Computed values

[r²SCAN+rVV10] SiH3(NiPr2) adsorbed on β-Si3N4(0001) carrying 6.0 F atoms and 6.0 NH groups per square nanometre, adsorbed without dissociation, 0.67/nm²: net Bader charge on the adsorbate = 0.04 e, vacuum level shift on adsorption = -0.21 eV